Computed values

compound, symmetry, case, method, "near-Fermi-level density of states (DOS, window half-width ≈ 0.4 eV) [states/eV per atom]"
monoclinic PPd3Sr, No. 12, "neutral Pd antisite on the Sr site, 30-atom simulation cell", DFT (PBEsol), 0.493